scandium sesquiselenide (#15), neutral point defect V_Sc (site 1 of 2), in the selenium-rich limit, using a cell of 30 atoms | r2SCAN+rVV10 (remark: doubtful: it includes the strain energy of another functional's geometry) | E_form: 2.78 eV
Cs2Ca2PAs (P4mm) | LDA | theoretical maximum bandgap in the neighbourhood of the Fermi energy: 1.382 eV | theoretical highest occupied to lowest unoccupied eigenvalue gap: 1.382 eV
AuKSe (#63) | evGW@r2SCAN | theoretical maximum bandgap in the neighbourhood of the Fermi energy: 3.154 eV | theoretical highest occupied to lowest unoccupied eigenvalue gap: 3.154 eV
InPtY2 (1 1 0) surface (#123), t_film = 7.5 Å | PBEsol (remark: doubtful) | electronic density of states near the Fermi level (within about 0.2 eV): 0.948 states/eV per atom
AuNaC2 (1 1 0) surface (#123), t_film = 7.9 Å | r2SCAN+D3(BJ) | theoretical Eg^dir: 1.650 eV
ordered Cd0.5Zn0.5S (1 0 0) surface (#33), t_film = 10.2 Å | r2SCAN+SOC (remark: doubtful: it includes the strain energy of another functional's geometry) | surface energy per unit area: 0.45 J/m2
Pt2Te (#12), point defect Pd_Pt (8-fold site), 1 in every 24 substituted | PBEsol | electronic density of states near the Fermi level (within about 0.4 eV): 0.467 states/eV per atom
Hg3S2Se (11-20) surface (#156), t_film = 8.4 Å | r2SCAN (remark: doubtful: the cells may differ in a second way, such as a distortion that only some of them made, so their differences needn't come from the stated change) | surface energy per unit area: 0.18 J/m2
SnZnY2 (#11) | PBEsol | enthalpy of formation: -0.61 eV/atom
TiPd2Zn (I4/mmm), Cd substituting for Zn, 11.1% Cd | r2SCAN+D3(BJ) (remark: doubtful: the average over energy may be far from the value at the Fermi level itself, and can even change the other way) | electronic density of states near the Fermi level (within about 0.4 eV): 0.707 states/eV per atom
Al2PtSrSi (#107) | r2SCAN | electronic density of states near the Fermi level (within about 0.2 eV): 0.335 states/eV per atom
Cu5Ni3Pt2 (#187) | SevenNet-0 (machine-learned potential) | VRH shear modulus G: 43.49 GPa | aggregate Young's modulus Y (VRH): 120.6 GPa | elastic stiffness c11: 255.0 GPa | elastic stiffness c12: 176.3 GPa | elastic stiffness c13: 122.8 GPa | elastic stiffness c33: 242.5 GPa
purple plague (AuAl2) (Fm-3m), (311) surface, 16.3 Å film | PBEsol+D3 | electronic density of states near the Fermi level (within about 0.2 eV): 0.395 states/eV per atom
Cd3STe2 (P3m1), (11-20) surface, 11.1 Å film | WC | ionization energy: 5.30 eV
PdFe4Hf5 (#123) | r2SCAN | theoretical bandgap: 0.00 eV
V2Ti2O7 (C2/m) | BEEF-vdW | maximum local spin moment: 1.816 μ_B
A15 SnV3 (#223), point defect Ti_V, 1 in every 24 substituted | MS-PBEl (remark: doubtful: it includes the strain energy of another functional's geometry) | ΔE_sub: -0.04 eV
PdPt3Ca2Ge4 (#115), neutral point defect V_Ca, simulation box of 30 atoms | HSE06 | electronic density of states near the Fermi level (within about 0.4 eV): 0.392 states/eV per atom
La-438 (#69), point defect P_O (site 1 of 3), 1 in every 16 substituted | r2SCAN | cell parameter a: 5.671 Å | lattice parameter b: 5.671 Å | lattice constant c: 26.52 Å | average bond length at the dopant site (2 nearest neighbors): 2.078 Å | atomic volume change ΔΩ/Ω0: 4.880 %
rutile germanium oxide, point defect Ir_Ge, 1 in every 8 substituted | LDA (remark: doubtful: it includes the strain energy of another functional's geometry) | ΔE_sub: 3.19 eV
NiAl5 (P-3m1) | r2SCAN | average volume per atom: 14.7 Å³/atom
ordered BeSe0.5Te0.5 (#122), point defect I_Se, 1 in every 16 substituted | r2SCAN+rVV10 (remark: doubtful: it includes the strain energy of another functional's geometry) | ΔE_sub: 2.76 eV
AlGa3P3Sb (#25), neutral point defect Ga_Sb, 32-atom cell, μi = μi(pure element) | r2SCAN+D4 (remark: doubtful) | E_form: 0.84 eV
Ba3Sr (P-6m2), (11-20) surface, 8.6 Å film | r2SCAN (remark: doubtful) | electronic density of states near the Fermi level (within about 0.2 eV): 1.444 states/eV per atom